Calculated properties

Bi2Ca2O7 (space group C2/m)
functional: r²SCAN
remark: doubtful
harmonic mean of the directional hole effective masses: 2.630 m₀

MgSrO4 (space group C2)
functional: r²SCAN
harmonic mean of the directional hole effective masses: 1.851 m₀

ordered GaP0.6Sb0.4 (space group I-4m2)
functional: GGA-PBEsol
remark: doubtful: the gap is so narrow that the bands may be inverted
harmonic mean of the directional hole effective masses: 0.093 m₀

GaKPH (space group P3m1)
functional: LDA
harmonic mean of the directional hole effective masses: 0.489 m₀

HgAgPS4 (space group Pc)
functional: r²SCAN
harmonic mean of the directional hole effective masses: 0.884 m₀

Sc3BiS2Te4 (space group R3m)
functional: rVV10
harmonic mean of the directional hole effective masses: 0.271 m₀

Al2GaBAs4 (space group R3m)
functional: SCAN+rVV10
harmonic mean of the directional hole effective masses: 0.171 m₀

PdMgO3 (space group R-3)
functional: GGA-PBEsol
remark: doubtful
harmonic mean of the directional hole effective masses: 2.975 m₀

Cs2Te5 (space group C2/m)
functional: GGA-PBEsol
remark: doubtful: the gap is so narrow that the bands may be inverted
harmonic mean of the directional hole effective masses: 0.347 m₀

Tl2Li2SSe3 (space group C2)
functional: GGA-PBEsol
harmonic mean of the directional hole effective masses: 0.355 m₀
modulus of rigidity (Hill average): 12.15 GPa
polycrystalline Young's modulus (Hill): 32.30 GPa
highest Gamma-point phonon wavenumber of the calculated cell: 378.3 cm⁻¹
isotropic Poisson ratio (VRH): 0.330
vL (polycrystal): 2.932 km s⁻¹

Be2TeO (space group Cm)
functional: LDA
harmonic mean of the directional hole effective masses: 0.580 m₀
modulus of rigidity (Hill average): 26.74 GPa
polycrystalline Young's modulus (Hill): 69.08 GPa
highest Gamma-point phonon wavenumber of the calculated cell: 1034 cm⁻¹
isotropic Poisson ratio (VRH): 0.292
vL (polycrystal): 4.634 km s⁻¹

Zn2CdMgS4 (space group Amm2)
functional: GGA-PBEsol
harmonic mean of the directional hole effective masses: 0.409 m₀
modulus of rigidity (Hill average): 24.15 GPa
polycrystalline Young's modulus (Hill): 64.80 GPa
isotropic Poisson ratio (VRH): 0.342
vL (polycrystal): 5.104 km s⁻¹

HgLiRbTe (space group F-43m)
functional: GGA-PBEsol
harmonic mean of the directional hole effective masses: 0.539 m₀

TiO3 (space group Cmcm)
functional: rev-vdW-DF2
remark: doubtful
harmonic mean of the directional hole effective masses: 3.441 m₀

BaSe2 (space group I4/mmm)
functional: GGA-PBEsol
remark: doubtful
harmonic mean of the directional hole effective masses: 0.734 m₀

CaNa2KH5 (space group Immm)
functional: r²SCAN+D4
remark: doubtful
harmonic mean of the directional hole effective masses: 1.536 m₀